Simulation summary

Within HSE06 fit to orders, Li2Mn3Si2O8 [P1, #1] (transition: Néel) is found to have a Néel temperature in the mean-field approximation from a fit to HSE06 energies of magnetic configurations of 185 K, a Curie-Weiss temperature from HSE06 energy mapping of -158 K and a magnon bandwidth from HSE06 energy mapping of 23 meV.